DFT results

With PBEsol, we obtain for ordered Ba0.5Sr0.5Au2 (C2/m) a density of states within about 0.4 eV of the Fermi level of 0.372 states/eV per atom.
Calculations on Co2Si2Zr (Fmmm) with LDA yield a density of states within about 0.4 eV of the Fermi level of 0.600 states/eV per atom.
Calculations on As2Bi3La6Sb (C2/m) with optB88-vdW yield a density of states within about 0.4 eV of the Fermi level of 0.214 states/eV per atom.
Calculations on AsB6N5 (Pmm2) with PBEsol yield a density of states within about 0.4 eV of the Fermi level of 0.048 states/eV per atom.